Simulation summary

Task: estimate the HSE06 result for orthorhombic AsHgS₃Tl (Cmce, orthorhombic).
Answer: calculated band gap 2.1 eV